| crystal | space group | functional | result |
|---|---|---|---|
| V-Mn-In compound VMnIn | I4mm | LDA | average volume per atom 14.0 Å^3/atom |
| TiPt2O6 | P-31m | PBEsol | bulk elastic modulus 230 GPa |